Simulation summary

Calculations on PaBr11 [P-1] with HSE06 hybrid DFT yield a calculated band gap Eg of 2.81 eV.